Computed values

Formula; Symmetry; Theory; Result
orthorhombic Sc11Mg9Ag4; Cmmm, #65; r2SCAN meta-GGA; "mean net atomic charge of Sc from Bader analysis 1.12 e; mean net atomic charge of Ag from Bader analysis -2.72 e"
tetragonal LaY12In3; P4/mmm, #123; r2SCAN meta-GGA; "mean net atomic charge of La from Bader analysis -0.35 e; mean net atomic charge of Y from Bader analysis 0.62 e; mean net atomic charge of In from Bader analysis -2.29 e"